[r2SCAN] Sc-Pd-Ga-Al compound Sc₄PdGaAl₂ (R3̄m, No. 166): incompressibility = 90 GPa
[r2SCAN] ordered Cs₁.₅Rb₀.₅CdSn (Pm, No. 6): mean net atomic charge of Cs from Bader analysis = 0.67 e, mean net atomic charge of Rb from Bader analysis = 0.72 e, mean net atomic charge of Cd from Bader analysis = -0.30 e, mean net atomic charge of Sn from Bader analysis = -1.06 e